Relaxed structures from a DFT study of Ag substituting for Al at the (112)[1-10] symmetric tilt grain boundary in θ-CuAl2

They can include metastable forms and reference structures, such as a clean host or a free molecule. Learned potentials proposed many of the starting structures, and made any amorphous part.

A periodic cell (AgAl91Cu46), relaxed in r2SCAN with the first 26 atoms held:
138
Lattice="8.4873 4.8752 0 0 9.7504 0 0 0 24.1337" pbc="T T T"
Cu 2.206 10.492 0.028
Al 5.259 6.214 0.235
Cu 5.397 8.657 0.212
Al 5.373 11.349 0.301
Al 1.018 3.475 0.866
Al 1.043 8.431 1.056
Cu 7.33 7.245 1.544
Cu 3.241 7.186 1.645
Cu 7.439 12.091 1.563
Cu 3.236 2.311 1.651
Al 3.938 4.649 1.85
Al 6.684 4.675 1.794
Al 3.839 9.618 1.832
Al 6.823 9.653 1.849
Cu 1.075 7.252 22.241
Cu 5.279 7.357 22.188
Al 4.603 9.841 22.171
Cu 5.276 12.266 22.185
Cu 1.073 2.346 22.286
Al 7.438 8.477 22.813
Al 7.352 13.242 23.09
Al 3.236 3.047 23.456
Al 3.141 7.976 23.458
Al 8.261 5.855 23.911
Al 8.46 10.733 23.936
Cu 2.489 5.522 24.067
Al 1.084 1.111 2.406
Al 1.129 5.882 2.395
Al 5.323 7.293 3.088
Al 5.344 12.125 3.077
Cu 7.451 6.039 3.743
Al 2.421 3.534 3.827
Cu 3.229 6.003 3.816
Al 2.438 8.404 3.827
Al 8.25 8.426 3.785
Cu 3.218 10.894 3.833
Cu 7.488 10.926 3.798
Al 8.252 13.325 3.77
Al 5.347 4.731 4.461
Al 5.348 9.61 4.465
Al 1.092 1.222 5.219
Al 1.113 6.092 5.224
Cu 7.471 4.841 5.843
Al 3.993 2.374 5.904
Cu 3.224 4.804 5.907
Al 3.993 7.248 5.9
Al 6.71 7.275 5.86
Cu 3.224 9.69 5.902
Cu 7.467 9.714 5.867
Al 6.699 12.159 5.869
Al 1.096 3.563 6.532
Al 1.103 8.439 6.522
Al 5.351 4.896 7.287
Al 5.345 9.779 7.302
Al 8.259 6.122 7.94
Cu 7.477 8.508 7.939
Al 8.284 11.016 7.92
Cu 7.476 13.396 7.936
Cu 3.215 3.611 7.998
Al 2.459 6.064 7.993
Cu 3.227 8.479 7.986
Al 2.444 10.945 7.986
Al 5.347 7.224 8.615
Al 5.347 12.127 8.635
Al 1.082 3.675 9.347
Al 1.102 8.683 9.31
Al 6.759 9.874 9.826
Al 6.732 4.945 9.871
Al 3.954 9.701 10.013
Cu 3.21 2.351 10.119
Al 3.865 4.778 10.095
Cu 3.211 7.264 10.118
Cu 7.393 7.352 10.148
Cu 7.423 12.278 10.175
Al 1.049 6.119 10.7
Al 1.124 1.377 11.031
Al 5.351 6.59 11.417
Al 5.261 11.588 11.412
Al 0.25 8.74 11.846
Al 8.454 8.731 11.865
Cu 5.884 9.048 11.909
Cu 6.326 4.103 12.133
Cu 3.064 5.954 12.261
Al 3.255 8.396 12.309
Al 3.081 3.278 12.361
Ag 7.5 11.092 12.83
Al 7.438 6.152 13.187
Cu 1.03 2.522 13.629
Cu 1.251 7.414 13.637
Cu 5.263 7.439 13.725
Cu 5.179 12.339 13.733
Al 1.611 4.977 13.883
Al 4.642 5.014 13.886
Al 1.815 9.949 13.859
Al 4.566 9.985 13.9
Al 7.354 8.774 14.443
Al 7.411 13.408 14.462
Al 3.12 2.503 15.149
Al 3.194 7.334 15.19
Al 0.238 1.299 15.839
Cu 1.043 8.589 15.818
Cu 0.992 3.71 15.857
Cu 5.264 3.735 15.901
Al 0.245 6.206 15.864
Al 6.041 6.222 15.898
Cu 5.271 8.641 15.883
Al 6.05 11.102 15.91
Al 3.136 5.006 16.538
Al 3.14 9.897 16.533
Al 7.376 8.545 17.284
Al 7.394 13.411 17.278
Al 1.779 2.471 17.929
Cu 1.021 4.913 17.94
Al 1.783 7.35 17.936
Cu 1.015 9.785 17.914
Cu 5.261 4.936 17.972
Al 4.502 7.382 17.963
Cu 5.258 9.824 17.985
Al 4.484 12.255 17.976
Al 7.386 6.192 18.585
Al 7.389 11.064 18.597
Al 3.141 4.851 19.372
Al 3.131 9.729 19.359
Cu 1.005 1.233 20.012
Al 0.206 3.613 19.993
Cu 1.007 6.114 20.016
Al 0.217 8.5 19.995
Al 6.041 3.682 20.053
Cu 5.265 6.149 20.052
Al 6.032 8.565 20.067
Cu 5.261 11.012 20.074
Al 3.128 2.499 20.691
Al 3.134 7.39 20.684
Al 7.387 5.94 21.377
Al 7.397 10.927 21.401
Al 1.729 4.747 21.911
Al 1.751 9.656 21.925
Al 4.549 4.927 22.079

A periodic cell (AgAl91Cu46), relaxed in r2SCAN with the first 26 atoms held:
138
Lattice="8.4873 4.8752 0 0 9.7504 0 0 0 24.1337" pbc="T T T"
Cu 2.206 10.492 0.028
Al 5.259 6.214 0.235
Cu 5.397 8.657 0.212
Al 5.373 11.349 0.301
Al 1.018 3.475 0.866
Al 1.043 8.431 1.056
Cu 7.33 7.245 1.544
Cu 3.241 7.186 1.645
Cu 7.439 12.091 1.563
Cu 3.236 2.311 1.651
Al 3.938 4.649 1.85
Al 6.684 4.675 1.794
Al 3.839 9.618 1.832
Al 6.823 9.653 1.849
Cu 1.075 7.252 22.241
Cu 5.279 7.357 22.188
Al 4.603 9.841 22.171
Cu 5.276 12.266 22.185
Cu 1.073 2.346 22.286
Al 7.438 8.477 22.813
Al 7.352 13.242 23.09
Al 3.236 3.047 23.456
Al 3.141 7.976 23.458
Al 8.261 5.855 23.911
Al 8.46 10.733 23.936
Cu 2.489 5.522 24.067
Al 1.089 1.111 2.409
Al 1.131 5.883 2.394
Al 5.324 7.29 3.091
Al 5.348 12.125 3.077
Cu 7.455 6.038 3.742
Al 2.425 3.533 3.831
Cu 3.232 6.001 3.816
Al 2.443 8.403 3.829
Al 8.254 8.424 3.785
Cu 3.226 10.893 3.834
Cu 7.494 10.925 3.8
Al 8.258 13.325 3.767
Al 5.355 4.731 4.46
Al 5.357 9.608 4.469
Al 1.102 1.222 5.22
Al 1.12 6.09 5.228
Cu 7.481 4.84 5.843
Al 4.006 2.375 5.905
Cu 3.234 4.805 5.912
Al 4.002 7.244 5.9
Al 6.72 7.274 5.869
Cu 3.237 9.688 5.902
Cu 7.48 9.71 5.87
Al 6.715 12.154 5.869
Al 1.115 3.562 6.541
Al 1.11 8.438 6.525
Al 5.365 4.904 7.285
Al 5.362 9.767 7.304
Al 8.287 6.126 7.922
Al 8.284 11.005 7.944
Cu 7.494 13.387 7.938
Cu 3.247 3.617 8.012
Al 2.461 6.058 8.003
Cu 3.224 8.473 7.977
Cu 7.497 8.513 7.951
Al 2.461 10.948 7.984
Al 5.364 7.241 8.623
Al 5.369 12.109 8.619
Al 1.109 8.675 9.339
Al 1.113 3.704 9.351
Al 6.732 4.969 9.825
Al 6.785 9.844 9.874
Al 3.95 9.689 9.989
Cu 3.233 2.355 10.118
Al 3.92 4.784 10.121
Cu 3.224 7.26 10.114
Cu 7.449 7.359 10.157
Cu 7.415 12.256 10.189
Al 1.065 6.165 10.815
Al 1.188 1.359 11.048
Al 5.362 6.69 11.383
Al 5.264 11.505 11.409
Al 0.071 3.872 11.88
Al 0.135 8.769 11.852
Cu 6.128 4.069 11.979
Cu 6.084 9.082 12.073
Cu 3.138 6.01 12.308
Al 3.154 8.452 12.267
Al 3.167 3.294 12.369
Ag 7.465 6.182 12.958
Al 7.457 11.11 13.02
Cu 1.125 7.387 13.6
Cu 1.141 2.578 13.659
Cu 5.138 7.459 13.713
Cu 5.257 12.301 13.732
Al 1.677 4.99 13.903
Al 4.682 5.013 13.895
Al 1.763 9.967 13.854
Al 4.529 9.968 13.913
Al 7.374 13.579 14.428
Al 7.347 8.632 14.455
Al 3.158 2.5 15.161
Al 3.123 7.337 15.168
Al 0.222 1.325 15.838
Al 0.233 6.205 15.843
Cu 1.003 8.606 15.799
Cu 0.998 3.715 15.866
Cu 5.266 3.745 15.901
Al 6.027 6.234 15.909
Cu 5.238 8.622 15.886
Al 6.054 11.09 15.892
Al 3.131 5.018 16.543
Al 3.124 9.892 16.529
Al 7.363 8.544 17.282
Al 7.385 13.42 17.269
Al 1.778 2.473 17.937
Cu 1.006 4.917 17.934
Al 1.759 7.358 17.919
Cu 1.009 9.792 17.914
Cu 5.25 4.939 17.979
Al 4.475 7.381 17.973
Cu 5.25 9.822 17.976
Al 4.49 12.255 17.966
Al 7.379 6.192 18.585
Al 7.378 11.069 18.592
Al 3.131 4.853 19.372
Al 3.125 9.729 19.356
Cu 1.001 1.236 20.014
Al 0.198 3.617 19.992
Cu 1 6.115 20.011
Al 0.215 8.501 19.995
Al 6.039 3.68 20.052
Cu 5.257 6.15 20.056
Al 6.026 8.567 20.064
Cu 5.258 11.012 20.07
Al 3.126 2.501 20.689
Al 3.129 7.391 20.684
Al 7.383 5.941 21.377
Al 7.394 10.926 21.4
Al 1.72 4.748 21.913
Al 1.756 9.656 21.921
Al 4.544 4.927 22.08

A periodic cell (AgAl91Cu46), relaxed in r2SCAN with the first 26 atoms held:
138
Lattice="8.4873 4.8752 0 0 9.7504 0 0 0 24.1337" pbc="T T T"
Cu 2.206 10.492 0.028
Al 5.259 6.214 0.235
Cu 5.397 8.657 0.212
Al 5.373 11.349 0.301
Al 1.018 3.475 0.866
Al 1.043 8.431 1.056
Cu 7.33 7.245 1.544
Cu 3.241 7.186 1.645
Cu 7.439 12.091 1.563
Cu 3.236 2.311 1.651
Al 3.938 4.649 1.85
Al 6.684 4.675 1.794
Al 3.839 9.618 1.832
Al 6.823 9.653 1.849
Cu 1.075 7.252 22.241
Cu 5.279 7.357 22.188
Al 4.603 9.841 22.171
Cu 5.276 12.266 22.185
Cu 1.073 2.346 22.286
Al 7.438 8.477 22.813
Al 7.352 13.242 23.09
Al 3.236 3.047 23.456
Al 3.141 7.976 23.458
Al 8.261 5.855 23.911
Al 8.46 10.733 23.936
Cu 2.489 5.522 24.067
Al 1.085 1.112 2.408
Al 1.129 5.885 2.394
Al 5.323 7.293 3.089
Al 5.345 12.126 3.075
Cu 7.451 6.039 3.74
Al 2.421 3.533 3.826
Cu 3.228 6.003 3.817
Al 2.439 8.405 3.828
Al 8.25 8.426 3.787
Cu 3.221 10.893 3.832
Cu 7.49 10.927 3.8
Al 8.256 13.325 3.77
Al 5.351 4.731 4.458
Al 5.35 9.61 4.467
Al 1.095 1.222 5.22
Al 1.114 6.098 5.226
Cu 7.473 4.841 5.841
Al 4.001 2.375 5.894
Cu 3.227 4.804 5.903
Al 3.988 7.25 5.901
Al 6.709 7.274 5.859
Cu 3.229 9.691 5.901
Cu 7.471 9.713 5.868
Al 6.711 12.165 5.876
Al 1.1 3.563 6.533
Al 1.102 8.446 6.538
Al 5.36 4.9 7.285
Al 5.351 9.771 7.303
Al 8.259 6.132 7.923
Cu 7.478 8.507 7.944
Al 8.277 11.012 7.925
Cu 3.233 3.614 7.988
Al 2.454 6.058 7.99
Cu 3.218 8.48 7.986
Al 2.458 10.953 7.976
Cu 7.489 13.405 7.958
Al 5.335 7.228 8.616
Al 5.379 12.122 8.614
Al 1.097 3.571 9.334
Al 1.11 8.761 9.349
Al 6.767 9.872 9.848
Al 6.749 4.974 9.878
Al 3.92 9.691 10.022
Cu 3.287 2.37 10.083
Al 3.886 4.778 10.088
Cu 3.204 7.261 10.117
Cu 7.329 7.408 10.174
Cu 7.415 12.267 10.222
Al 1.044 6.112 10.639
Ag 1.114 1.334 11.18
Al 5.321 6.628 11.41
Al 5.252 11.546 11.408
Al 0.096 3.863 11.849
Al 0.215 8.728 11.868
Cu 6.047 9.073 12.014
Cu 6.26 4.112 12.101
Cu 3.043 5.928 12.234
Al 3.215 8.374 12.32
Al 3.101 3.247 12.357
Al 7.49 11.147 12.909
Al 7.452 6.19 13.092
Cu 1.157 7.376 13.649
Cu 1.038 2.545 13.703
Cu 5.263 7.434 13.727
Cu 5.242 12.309 13.728
Al 1.662 4.97 13.922
Al 4.619 5.009 13.889
Al 1.811 9.951 13.864
Al 4.558 9.963 13.903
Al 7.363 8.742 14.451
Al 7.395 13.511 14.467
Al 3.145 2.5 15.151
Al 3.172 7.342 15.172
Al 0.225 1.294 15.844
Cu 1.032 8.59 15.817
Cu 0.993 3.702 15.883
Cu 5.264 3.738 15.901
Al 0.234 6.2 15.853
Al 6.036 6.215 15.895
Cu 5.263 8.626 15.889
Al 6.056 11.094 15.893
Al 3.136 5.016 16.537
Al 3.14 9.893 16.532
Al 7.369 8.534 17.297
Al 7.388 13.406 17.285
Al 1.786 2.466 17.942
Cu 1.016 4.913 17.939
Al 1.777 7.347 17.931
Cu 1.014 9.783 17.915
Cu 5.255 4.934 17.975
Al 4.489 7.379 17.968
Cu 5.259 9.822 17.981
Al 4.491 12.251 17.97
Al 7.384 6.184 18.59
Al 7.386 11.063 18.597
Al 3.137 4.851 19.374
Al 3.132 9.727 19.358
Cu 1.004 1.231 20.014
Al 0.204 3.61 19.996
Cu 1.005 6.112 20.015
Al 0.218 8.497 19.999
Al 6.041 3.68 20.054
Cu 5.261 6.148 20.055
Al 6.031 8.564 20.067
Cu 5.262 11.011 20.074
Al 3.127 2.499 20.691
Al 3.132 7.389 20.685
Al 7.384 5.942 21.378
Al 7.397 10.926 21.403
Al 1.726 4.748 21.912
Al 1.757 9.655 21.922
Al 4.547 4.927 22.081

A periodic cell (AgAl91Cu46), relaxed in r2SCAN with the first 26 atoms held:
138
Lattice="8.4873 4.8752 0 0 9.7504 0 0 0 24.1337" pbc="T T T"
Cu 2.206 10.492 0.028
Al 5.259 6.214 0.235
Cu 5.397 8.657 0.212
Al 5.373 11.349 0.301
Al 1.018 3.475 0.866
Al 1.043 8.431 1.056
Cu 7.33 7.245 1.544
Cu 3.241 7.186 1.645
Cu 7.439 12.091 1.563
Cu 3.236 2.311 1.651
Al 3.938 4.649 1.85
Al 6.684 4.675 1.794
Al 3.839 9.618 1.832
Al 6.823 9.653 1.849
Cu 1.075 7.252 22.241
Cu 5.279 7.357 22.188
Al 4.603 9.841 22.171
Cu 5.276 12.266 22.185
Cu 1.073 2.346 22.286
Al 7.438 8.477 22.813
Al 7.352 13.242 23.09
Al 3.236 3.047 23.456
Al 3.141 7.976 23.458
Al 8.261 5.855 23.911
Al 8.46 10.733 23.936
Cu 2.489 5.522 24.067
Al 1.082 1.11 2.407
Al 1.127 5.884 2.394
Al 5.32 7.293 3.089
Al 5.342 12.126 3.075
Cu 7.446 6.039 3.744
Al 2.415 3.535 3.824
Cu 3.224 6.002 3.817
Al 2.432 8.405 3.824
Al 8.247 8.425 3.788
Cu 3.214 10.896 3.831
Cu 7.484 10.928 3.799
Al 8.249 13.327 3.77
Al 5.34 4.731 4.459
Al 5.341 9.612 4.466
Al 1.086 1.22 5.217
Al 1.106 6.095 5.227
Cu 7.463 4.846 5.844
Al 3.984 2.377 5.903
Cu 3.21 4.805 5.908
Al 3.985 7.247 5.898
Al 6.706 7.277 5.862
Cu 3.219 9.69 5.897
Cu 7.458 9.715 5.865
Al 6.689 12.162 5.868
Al 1.08 3.563 6.537
Al 1.093 8.441 6.521
Al 5.335 4.901 7.279
Al 5.344 9.783 7.307
Al 8.248 6.129 7.945
Cu 7.46 8.513 7.946
Al 8.257 11.021 7.917
Cu 7.466 13.4 7.936
Cu 3.194 3.612 8
Al 2.437 6.069 7.988
Cu 3.221 8.483 7.981
Al 2.439 10.948 7.973
Al 5.343 7.236 8.618
Al 5.34 12.128 8.623
Al 1.094 8.744 9.306
Al 1.057 3.646 9.358
Al 6.67 4.947 9.844
Al 6.838 9.873 9.886
Al 3.965 9.707 9.996
Cu 3.201 2.344 10.116
Al 3.831 4.775 10.087
Cu 3.205 7.283 10.112
Cu 7.379 7.311 10.155
Cu 7.399 12.31 10.209
Al 1.026 6.169 10.605
Al 1.129 1.438 11.122
Al 5.307 6.586 11.413
Al 5.249 11.602 11.384
Al 0.263 8.761 11.839
Ag 8.486 8.93 11.905
Cu 5.745 9.08 11.871
Cu 6.324 4.118 12.121
Cu 2.991 5.918 12.221
Al 3.227 8.369 12.325
Al 3.083 3.259 12.373
Al 7.458 11.184 12.95
Al 7.457 6.213 13.073
Cu 1.166 7.391 13.643
Cu 1.076 2.478 13.694
Cu 5.283 7.447 13.719
Cu 5.248 12.324 13.72
Al 1.638 4.957 13.927
Al 4.62 5.024 13.871
Al 1.83 9.929 13.885
Al 4.565 9.973 13.909
Al 7.39 8.733 14.449
Al 7.414 13.543 14.478
Al 3.156 2.5 15.156
Al 3.186 7.343 15.164
Al 0.234 1.292 15.841
Cu 1.045 8.585 15.831
Cu 1.008 3.691 15.886
Cu 5.271 3.741 15.893
Al 0.256 6.199 15.865
Al 6.042 6.215 15.888
Cu 5.285 8.629 15.882
Al 6.077 11.096 15.885
Al 3.144 5.02 16.533
Al 3.154 9.891 16.538
Al 7.386 8.531 17.294
Al 7.395 13.405 17.288
Al 1.793 2.461 17.946
Cu 1.03 4.909 17.946
Al 1.79 7.346 17.936
Cu 1.021 9.782 17.92
Cu 5.263 4.932 17.973
Al 4.501 7.376 17.961
Cu 5.273 9.821 17.976
Al 4.497 12.249 17.965
Al 7.389 6.181 18.59
Al 7.396 11.061 18.596
Al 3.147 4.852 19.375
Al 3.141 9.728 19.359
Cu 1.008 1.229 20.016
Al 0.208 3.609 19.997
Cu 1.011 6.112 20.018
Al 0.221 8.494 20
Al 6.045 3.679 20.053
Cu 5.266 6.149 20.053
Al 6.034 8.563 20.067
Cu 5.267 11.009 20.07
Al 3.132 2.496 20.691
Al 3.137 7.39 20.685
Al 7.386 5.939 21.379
Al 7.399 10.929 21.402
Al 1.73 4.747 21.912
Al 1.754 9.655 21.927
Al 4.547 4.926 22.078

A periodic cell (AgAl91Cu46), relaxed in r2SCAN with the first 26 atoms held:
138
Lattice="8.4873 4.8752 0 0 9.7504 0 0 0 24.1337" pbc="T T T"
Cu 2.206 10.492 0.028
Al 5.259 6.214 0.235
Cu 5.397 8.657 0.212
Al 5.373 11.349 0.301
Al 1.018 3.475 0.866
Al 1.043 8.431 1.056
Cu 7.33 7.245 1.544
Cu 3.241 7.186 1.645
Cu 7.439 12.091 1.563
Cu 3.236 2.311 1.651
Al 3.938 4.649 1.85
Al 6.684 4.675 1.794
Al 3.839 9.618 1.832
Al 6.823 9.653 1.849
Cu 1.075 7.252 22.241
Cu 5.279 7.357 22.188
Al 4.603 9.841 22.171
Cu 5.276 12.266 22.185
Cu 1.073 2.346 22.286
Al 7.438 8.477 22.813
Al 7.352 13.242 23.09
Al 3.236 3.047 23.456
Al 3.141 7.976 23.458
Al 8.261 5.855 23.911
Al 8.46 10.733 23.936
Cu 2.489 5.522 24.067
Al 1.084 1.11 2.406
Al 1.127 5.881 2.394
Al 5.32 7.293 3.089
Al 5.343 12.126 3.075
Cu 7.449 6.04 3.741
Al 2.42 3.533 3.822
Cu 3.226 6.003 3.814
Al 2.436 8.404 3.824
Al 8.249 8.427 3.785
Cu 3.217 10.894 3.833
Cu 7.486 10.927 3.797
Al 8.25 13.326 3.769
Al 5.346 4.731 4.457
Al 5.347 9.612 4.466
Al 1.09 1.223 5.217
Al 1.111 6.09 5.221
Cu 7.467 4.844 5.842
Al 3.991 2.374 5.898
Cu 3.224 4.805 5.902
Al 3.991 7.248 5.891
Al 6.707 7.276 5.866
Cu 3.225 9.689 5.898
Cu 7.464 9.714 5.867
Al 6.694 12.162 5.865
Al 1.09 3.559 6.522
Al 1.094 8.439 6.509
Al 5.351 4.902 7.286
Al 5.345 9.78 7.307
Al 8.255 6.128 7.945
Cu 7.466 8.508 7.948
Al 8.262 11.015 7.919
Cu 7.472 13.402 7.942
Cu 3.218 3.605 7.985
Al 2.444 6.056 7.974
Cu 3.224 8.482 7.974
Al 2.448 10.944 7.985
Al 5.35 7.233 8.619
Al 5.357 12.131 8.623
Al 1.08 3.662 9.307
Al 1.101 8.701 9.277
Al 6.753 9.881 9.845
Al 6.718 4.979 9.876
Al 3.93 9.679 10.036
Cu 3.219 2.357 10.106
Al 3.899 4.777 10.062
Cu 3.193 7.226 10.058
Cu 7.392 7.378 10.209
Cu 7.424 12.293 10.216
Al 1.041 6.128 10.621
Al 1.137 1.381 10.979
Al 5.277 6.693 11.405
Al 5.247 11.588 11.39
Al 0.35 8.733 11.822
Al 0.087 3.921 11.857
Cu 6.057 9.106 12.021
Cu 6.378 4.086 12.116
Cu 3.028 5.88 12.187
Ag 3.234 8.485 12.347
Al 3.105 3.271 12.36
Al 7.478 11.184 12.89
Al 7.484 6.218 12.989
Cu 1.052 2.549 13.644
Cu 1.107 7.362 13.69
Cu 5.261 12.334 13.719
Al 4.665 5.038 13.846
Cu 5.345 7.43 13.758
Al 1.806 9.958 13.887
Al 4.581 9.982 13.921
Al 1.713 4.989 13.957
Al 7.386 8.759 14.452
Al 7.417 13.556 14.469
Al 3.154 2.495 15.13
Al 3.187 7.362 15.137
Al 0.236 1.303 15.841
Cu 1.033 8.593 15.838
Cu 1.007 3.696 15.875
Cu 5.266 3.751 15.89
Al 0.23 6.201 15.866
Al 6.051 6.217 15.9
Cu 5.278 8.632 15.898
Al 6.058 11.106 15.899
Al 3.145 5.029 16.532
Al 3.144 9.89 16.533
Al 7.379 8.539 17.296
Al 7.388 13.415 17.288
Al 1.794 2.466 17.943
Cu 1.024 4.914 17.937
Al 1.784 7.352 17.939
Cu 1.017 9.786 17.928
Cu 5.258 4.939 17.972
Al 4.498 7.383 17.967
Cu 5.264 9.826 17.985
Al 4.494 12.257 17.967
Al 7.386 6.189 18.591
Al 7.391 11.065 18.598
Al 3.14 4.849 19.371
Al 3.135 9.73 19.359
Cu 1.007 1.232 20.018
Al 0.209 3.611 19.994
Cu 1.008 6.111 20.017
Al 0.218 8.496 20.004
Al 6.039 3.681 20.052
Cu 5.262 6.149 20.054
Al 6.035 8.565 20.07
Cu 5.262 11.012 20.073
Al 3.129 2.501 20.69
Al 3.133 7.388 20.685
Al 7.385 5.943 21.379
Al 7.396 10.928 21.403
Al 1.727 4.747 21.914
Al 1.756 9.656 21.926
Al 4.546 4.927 22.08

A periodic cell (AgAl91Cu46), relaxed in r2SCAN with the first 26 atoms held:
138
Lattice="8.4873 4.8752 0 0 9.7504 0 0 0 24.1337" pbc="T T T"
Cu 2.206 10.492 0.028
Al 5.259 6.214 0.235
Cu 5.397 8.657 0.212
Al 5.373 11.349 0.301
Al 1.018 3.475 0.866
Al 1.043 8.431 1.056
Cu 7.33 7.245 1.544
Cu 3.241 7.186 1.645
Cu 7.439 12.091 1.563
Cu 3.236 2.311 1.651
Al 3.938 4.649 1.85
Al 6.684 4.675 1.794
Al 3.839 9.618 1.832
Al 6.823 9.653 1.849
Cu 1.075 7.252 22.241
Cu 5.279 7.357 22.188
Al 4.603 9.841 22.171
Cu 5.276 12.266 22.185
Cu 1.073 2.346 22.286
Al 7.438 8.477 22.813
Al 7.352 13.242 23.09
Al 3.236 3.047 23.456
Al 3.141 7.976 23.458
Al 8.261 5.855 23.911
Al 8.46 10.733 23.936
Cu 2.489 5.522 24.067
Al 1.081 1.113 2.406
Al 1.128 5.885 2.395
Al 5.32 7.299 3.088
Al 5.343 12.13 3.077
Cu 7.445 6.043 3.743
Al 2.416 3.538 3.823
Cu 3.227 6.009 3.815
Al 2.436 8.41 3.826
Al 8.244 8.43 3.794
Cu 3.215 10.899 3.829
Cu 7.486 10.931 3.799
Al 8.25 13.331 3.773
Al 5.346 4.738 4.46
Al 5.347 9.616 4.471
Al 1.088 1.231 5.218
Al 1.107 6.102 5.226
Cu 7.466 4.852 5.847
Al 3.994 2.387 5.894
Cu 3.22 4.819 5.902
Al 3.992 7.258 5.898
Al 6.707 7.287 5.872
Cu 3.223 9.699 5.895
Cu 7.462 9.725 5.875
Al 6.697 12.167 5.872
Al 1.083 3.576 6.52
Al 1.094 8.451 6.521
Al 5.349 4.919 7.294
Al 5.341 9.815 7.309
Al 8.246 6.145 7.94
Al 8.246 11.018 7.949
Cu 7.468 13.407 7.941
Cu 3.22 3.632 7.98
Al 2.441 6.081 7.988
Cu 3.221 8.491 7.976
Cu 7.454 8.529 7.969
Al 2.426 10.965 7.951
Al 5.351 7.253 8.642
Al 5.343 12.141 8.677
Al 1.078 3.711 9.3
Al 1.096 8.703 9.306
Al 6.743 4.971 9.871
Al 6.778 9.86 9.917
Al 3.805 9.73 10.021
Cu 3.132 2.402 10.068
Al 3.889 4.78 10.083
Cu 3.223 7.276 10.117
Cu 7.419 7.377 10.224
Cu 7.47 12.293 10.179
Al 1.06 6.169 10.694
Al 1.14 1.36 11.013
Al 5.325 6.626 11.405
Ag 5.23 11.352 11.425
Al 0.217 3.902 11.858
Al 0.206 8.759 11.86
Cu 6.233 4.11 12.084
Cu 6.263 8.912 12.127
Cu 3.069 5.918 12.24
Al 3.229 8.36 12.324
Al 3.213 3.219 12.365
Al 7.445 11.153 12.874
Al 7.469 6.219 13.043
Cu 1.104 2.508 13.645
Cu 1.149 7.341 13.612
Cu 5.252 7.407 13.752
Cu 5.287 12.32 13.807
Al 4.648 5.001 13.909
Al 1.83 9.923 13.867
Al 4.614 9.954 13.873
Al 1.758 4.943 13.967
Al 7.397 8.73 14.467
Al 7.417 13.526 14.461
Al 3.166 2.481 15.16
Al 3.17 7.325 15.169
Al 0.247 1.279 15.823
Al 0.25 6.18 15.843
Cu 1.041 8.569 15.811
Cu 1.006 3.674 15.875
Cu 5.285 3.732 15.926
Al 6.06 6.212 15.906
Cu 5.269 8.616 15.895
Al 6.072 11.077 15.91
Al 3.146 5.001 16.548
Al 3.147 9.87 16.529
Al 7.378 8.524 17.294
Al 7.405 13.398 17.291
Al 1.792 2.45 17.936
Cu 1.024 4.898 17.939
Al 1.787 7.336 17.932
Cu 1.022 9.771 17.915
Cu 5.265 4.931 17.982
Al 4.498 7.37 17.973
Cu 5.262 9.812 17.983
Al 4.499 12.244 17.98
Al 7.392 6.177 18.59
Al 7.391 11.048 18.598
Al 3.143 4.846 19.378
Al 3.135 9.72 19.359
Cu 1.008 1.225 20.013
Al 0.206 3.605 19.995
Cu 1.01 6.104 20.015
Al 0.224 8.491 19.998
Al 6.048 3.677 20.06
Cu 5.266 6.144 20.057
Al 6.032 8.559 20.07
Cu 5.267 11.006 20.075
Al 3.13 2.493 20.69
Al 3.135 7.384 20.686
Al 7.388 5.938 21.379
Al 7.4 10.925 21.403
Al 1.728 4.745 21.913
Al 1.756 9.654 21.924
Al 4.551 4.926 22.082
